Simulation summary

When Cd2In2Te5 (P21) is calculated with r2SCAN meta-GGA, the high-frequency dielectric constant ε_∞ (r2SCAN) is 8.11.
When the V_N^{0} defect in YbMg2N2 (P-3m1, No. 164) (μ_N at the N-rich limit) is calculated with r2SCAN meta-GGA, the E_form is 4.29 eV.